First-principles data

Crystal  Symmetry  Method  EFG V_zz (Ag) [×10²¹ V/m²]  Electric field gradient asymmetry η at the silver nucleus  EFG V_zz (Sc) [×10²¹ V/m²]  Electric field gradient asymmetry η at the scandium nucleus  Sc quadrupolar coupling magnitude [MHz]  max. NQR freq. (Sc) [MHz]
rhombohedral Ag1 Sc1 Se2  R3m, #160  r²SCAN  -7.43  0.00  -0.113  0.00  0.602  0.129